First-principles data

gaseous GeClI3, name: chlorotriiodogermane
functional: ωB97M-V//ωB97X-D3(BJ)
I 5p share of the extra electron's orbital in the relaxed anion: 61 %
Ge 4s share of the extra electron's orbital in the relaxed anion: 28 %
Cl 3p share of the extra electron's orbital in the relaxed anion: 5 %
root-mean-square radius of the extra electron's orbital in the relaxed anion: 2.9 Å

gaseous SeI3, name: selenium triiodide
functional: ωB97M-V//ωB97X-D3(BJ)
I 5p share of the extra electron's orbital in the relaxed anion: 72 %
Se 4p share of the extra electron's orbital in the relaxed anion: 24 %
root-mean-square radius of the extra electron's orbital in the relaxed anion: 2.8 Å

gaseous GaClI2, name: chlorodiiodogallium
functional: ωB97M-V//ωB97X-D3(BJ)
I 5p share of the extra electron's orbital in the relaxed anion: 33 %
Ga 4s share of the extra electron's orbital in the relaxed anion: 32 %
Ga 4p share of the extra electron's orbital in the relaxed anion: 19 %
Cl 3p share of the extra electron's orbital in the relaxed anion: 9 %
share of the extra electron's orbital in the relaxed anion that lies outside the free atoms' occupied shells: 7 %
root-mean-square radius of the extra electron's orbital in the relaxed anion: 2.4 Å

gaseous CCl2I2, name: dichlorodiiodomethane
functional: ωB97M-V//ωB97X-D3(BJ)
I 5p share of the extra electron's orbital in the relaxed anion: 58 %
C 2p share of the extra electron's orbital in the relaxed anion: 17 %
C 2s share of the extra electron's orbital in the relaxed anion: 12 %
Cl 3p share of the extra electron's orbital in the relaxed anion: 8 %
root-mean-square radius of the extra electron's orbital in the relaxed anion: 2.3 Å

gaseous n-C3F7I, name: heptafluoro-1-iodopropane
functional: ωB97M-V//ωB97X-D3(BJ)
I 5p share of the extra electron's orbital in the relaxed anion: 61 %
C 2p share of the extra electron's orbital in the relaxed anion: 20 %
C 2s share of the extra electron's orbital in the relaxed anion: 9 %
F 2p share of the extra electron's orbital in the relaxed anion: 6 %
root-mean-square radius of the extra electron's orbital in the relaxed anion: 2.0 Å

gaseous SiFCl2I, name: dichlorofluoroiodosilane
functional: ωB97M-V//ωB97X-D3(BJ)
I 5p share of the extra electron's orbital in the relaxed anion: 29 %
Si 3s share of the extra electron's orbital in the relaxed anion: 29 %
Cl 3p share of the extra electron's orbital in the relaxed anion: 18 %
Si 3p share of the extra electron's orbital in the relaxed anion: 16 %
share of the extra electron's orbital in the relaxed anion that lies outside the free atoms' occupied shells: 5 %
root-mean-square radius of the extra electron's orbital in the relaxed anion: 2.4 Å

gaseous GeBrI2, name: bromodiiodogermyl radical
functional: ωB97M-V//ωB97X-D3(BJ)
I 5p share of the extra electron's orbital in the relaxed anion: 46 %
Ge 4p share of the extra electron's orbital in the relaxed anion: 20 %
Ge 4s share of the extra electron's orbital in the relaxed anion: 19 %
Br 4p share of the extra electron's orbital in the relaxed anion: 14 %
root-mean-square radius of the extra electron's orbital in the relaxed anion: 2.5 Å

gaseous CF3I, name: trifluoroiodomethane
functional: ωB97M-V//ωB97X-D3(BJ)
I 5p share of the extra electron's orbital in the relaxed anion: 62 %
C 2s share of the extra electron's orbital in the relaxed anion: 13 %
C 2p share of the extra electron's orbital in the relaxed anion: 12 %
F 2p share of the extra electron's orbital in the relaxed anion: 8 %
share of the extra electron's orbital in the relaxed anion that lies outside the free atoms' occupied shells: 5 %
root-mean-square radius of the extra electron's orbital in the relaxed anion: 2.0 Å

gaseous IrO2I2, name: diiododioxoiridium
functional: ωB97M-V//ωB97X-D3(BJ)
I 5p share of the extra electron's orbital in the relaxed anion: 89 %
Ir 5d share of the extra electron's orbital in the relaxed anion: 10 %
root-mean-square radius of the extra electron's orbital in the relaxed anion: 2.0 Å

gaseous SiClI3, name: chlorotriiodosilane
functional: ωB97M-V//ωB97X-D3(BJ)
I 5p share of the extra electron's orbital in the relaxed anion: 53 %
Si 3s share of the extra electron's orbital in the relaxed anion: 28 %
Si 3p share of the extra electron's orbital in the relaxed anion: 12 %
root-mean-square radius of the extra electron's orbital in the relaxed anion: 2.7 Å

gaseous IF3, name: iodine trifluoride
functional: ωB97M-V//ωB97X-D3(BJ)
I 5p share of the extra electron's orbital in the relaxed anion: 61 %
F 2p share of the extra electron's orbital in the relaxed anion: 35 %
root-mean-square radius of the extra electron's orbital in the relaxed anion: 1.7 Å

gaseous CF2BrI, name: bromodifluoroiodomethane
functional: ωB97M-V//ωB97X-D3(BJ)
I 5p share of the extra electron's orbital in the relaxed anion: 43 %
C 2s share of the extra electron's orbital in the relaxed anion: 17 %
C 2p share of the extra electron's orbital in the relaxed anion: 16 %
Br 4p share of the extra electron's orbital in the relaxed anion: 12 %
F 2p share of the extra electron's orbital in the relaxed anion: 6 %
share of the extra electron's orbital in the relaxed anion that lies outside the free atoms' occupied shells: 4 %

gaseous RhOI2, name: diiodooxorhodium
functional: ωB97M-V//ωB97X-D3(BJ)
I 5p share of the extra electron's orbital in the relaxed anion: 40 %
Rh 4d share of the extra electron's orbital in the relaxed anion: 39 %
O 2p share of the extra electron's orbital in the relaxed anion: 20 %
root-mean-square radius of the extra electron's orbital in the relaxed anion: 2.2 Å